Computed values

## Co3PdNi (R3m), Fe substituting for Co (next to 9 Co and 3 Ni), 4.76% Fe
DFT-PBEsol results
density of states within about 0.4 eV of the Fermi level: 1.119 states/eV per atom
spin polarisation near the Fermi level: -62.61 %
largest spin moment on one atom: 2.729 μB

## Sn₂Pt₃S₃Se₇ (P3m1), neutral Se vacancy (site 3 of 7), 45-atom cell
optB88-vdW results
density of states within about 0.4 eV of the Fermi level: 0.151 states/eV per atom

## Ti₅Mo₃ (Pmm2)
SG4 results
density of states within about 0.4 eV of the Fermi level: 1.440 states/eV per atom

## HgWO₄ (C2/c), Ga incorporated on the Hg sublattice, 1 in 4
DFT-r2SCAN results
remark: doubtful
substitution energy: -1.27 eV